Within revPBE0, neutral antisite selenium on the sulfur sublattice (Se_S) (site 1 of 3) in ordered Mg0.5Zn0.5S0.75Se0.25 in Pm, #6 (supercell of 32 atoms) is found to have a calculated widest DOS gap near the Fermi level E_F of 4.178 eV and a calculated energy gap between occupied and unoccupied states of 4.178 eV.